Crystal & Space group & Functional & Average distance from the Ru site to its 13 nearest neighbors [Å] \\
\hline
Ru2GeSi & P21 & r2SCAN & 2.738 \\